DFT results

HSE06 gives a Si-for-Zr substitution paired with a Ca-for-Zr substitution in baddeleyite (zirconia) (charge -1, spin 1/2, about C1 symmetry, nucleus: Zr with 7 O at 2.03 to 2.24 Å, 2.22 Å from the atom with the most spin) (remark: this charge is never the stable one; the isotropic part is numerically unsure by about 3 MHz; the isotropic part lacks core polarization) an isotropic ⁹¹Zr hyperfine coupling a of 7.35 MHz.
r2SCAN on HSE06 geometries predicts that an Y-for-Hf substitution paired with a Ti-for-Hf substitution in ordered Hf$_{0.5}$Zr$_{0.5}$O$_{2}$ (Pc) (polar orthorhombic phase, Hf and Zr in alternate (001) planes, charge 0, spin 1/2, about C1 symmetry, nucleus: Zr with 7 O at 2.03 to 2.25 Å, 3.18 Å from the atom with the most spin) (remark: hardly checked against measurements for such a metal; a lower, rearranged state exists; the isotropic part is numerically unsure by about 3 MHz; the isotropic part lacks core polarization; in a test radical the isotropic part was over 25% off the all-electron value) has an isotropic ⁹¹Zr hyperfine coupling a of 2.48 MHz.
HSE06 predicts that a Zr-for-Hf substitution paired with a F-for-O substitution in ferroelectric orthorhombic hafnium oxide (charge 0, spin 1/2, on the O site with 3 Hf at a mean 2.10 Å, about C1 symmetry, nucleus: Zr with 6 O at 2.10 to 2.38 Å and 1 F at 2.21 Å, part of the defect and with the most spin) (remark: hardly checked against measurements for such a metal; much of the isotropic part may be the PAW potential's error; the isotropic part is numerically unsure by about 3 MHz; the electron may be partly the host's own; the orbital term is left out, and may be large; the isotropic part lacks core polarization) has an isotropic ⁹¹Zr hyperfine coupling a of 94.7 MHz.
r2SCAN on HSE06 geometries gives an O monovacancy paired with a P-for-Si substitution in zircon (ZrSiO$_{4}$) (charge 0, spin 1/2, about Cs symmetry, nucleus: Zr with 7 O at 2.15 to 2.29 Å, with the most spin) (remark: hardly checked against measurements for such a metal; much of the isotropic part may be the PAW potential's error; the isotropic part is numerically unsure by about 3 MHz; the orbital term is left out, and may be large; the isotropic part lacks core polarization; in a test radical the isotropic part was over 25% off the all-electron value) an isotropic ⁹¹Zr hyperfine coupling a of 31.3 MHz.